- O vacancy in a stack of amorphous HfO₂ sandwiched between TiN(001) electrodes, interface 2, a-HfO₂ side, 5.5 Å from the electrode's surface plane, site bonded to 3 Hf, 8.6×10¹³ /cm²: LAK (remark: one site in one model; includes another atom's leaving its site; another charge is nearly as low) defect charge state with EF aligned to the electrode Fermi level 0.00 e, Bader charge transfer from defect to electrode, in electrons gained by the electrode 0.01
- an O vacancy in a stack of monoclinic HfO2(010) between Mo(110) electrodes, 6.2 Å from the electrode's outer plane at interface 1, in the monoclinic HfO2, at a site bonded to 3 Hf, 9.4×10¹³ per cm²: r²SCAN (remark: one site in one model; only metastable here; another charge is nearly as low) defect charge state with EF aligned to the electrode Fermi level 1 e, Bader charge transfer from defect to electrode, in electrons gained by the electrode 0.22, shortest distance between Hf atoms across the vacancy 3.52 Å